| compound | symmetry | system | theory | remark | result | experiment |
|---|---|---|---|---|---|---|
| Cd2SSe | P-4m2 | -1.5% biaxial strain in the (001) plane | RPBE | - | mean atomic volume 28.5 A^3/atom | - |
| Ge2SbScTe5 | P3m1 | +2% uniaxial strain along [1-100] | HSE06 | - | theoretical energy gap 0.60 eV | - |
| GeSb2S4 | R3m | +1.5% biaxial strain in the (0001) plane | rev-vdW-DF2 | - | theoretical Eg^dir 0.248 eV | - |
| ZrCu | #166 | - | PBEsol | - | density 7.375 g/cc; mean nearest-neighbor separation 2.808 angstrom; lattice parameter a 3.024 angstrom; c lattice constant 13.20 angstrom; minimum nearest-neighbour distance for Cu 2.808 angstrom | ZrCu (amorphous): density 7.3 g/cm³ (metallic glass) |
| pre-perovskite lead titanate | #87 | biaxially strained by +2% in the (110) plane | r²SCAN | - | directional harmonic mean hole mass ⟨1/mh*⟩⁻¹ 1.095 m₀ | - |
| In2Ga2SSe3 | P3m1 | +2% biaxial strain in the (0001) plane, other dimensions held | PET-MAD-S 1.6+D3(BJ) (machine-learned potential) | without LO-TO splitting | maximum zone-center phonon frequency (no LO-TO splitting) 288 cm-1 | - |
| ordered Sn₀.₅Ge₀.₅O | #8 | - | LDA | - | mean atomic volume 15.5 A^3/atom | - |
| MoW₂TaSe₈ | #25 | - | GFN1-xTB (tight binding) | - | B0 53 GPa | - |
| fluorite-type SnO2 | Fm-3m | - | r²SCAN | - | density 7.648 g/cc; mean nearest-neighbor separation 2.199 angstrom; lattice parameter a 5.077 angstrom; minimum nearest-neighbour distance for Sn 2.199 angstrom | SnO2 (cassiterite, P42/mnm): density 6.95 g/cm³ (single crystal) |
| ZrGeSi₂O₈ | #6 | - | MACE-MPA-0 (machine-learned potential) | - | B0 231 GPa | - |
| MnCs₂S₂ | #72 | +0.75% [001] uniaxial strain | WC | - | highest spin moment of any atom 4.287 Bohr magnetons | - |
| TaW3GeSi7 | Cm | +3% uniaxial strain along [010] | PET-OMAD-S (machine-learned potential) | - | strain energy Es 11.05 meV/atom; longitudinal stress in uniaxial tension (+) or compression (−) 8.550 GPa | - |